Computed values

Task: estimate the DD-RSH-CAM result for N on O's site in Mg2(BO3)F (Pnma) (site 4c at 0.24 0.25 0.0).
Answer: (+/0) defect level above the top of the valence band 0.74 eV, (+/0) defect level below the bottom of the conduction band 8.54 eV, (0/−) defect level above the top of the valence band 4.93 eV and (0/−) defect level below the bottom of the conduction band 4.34 eV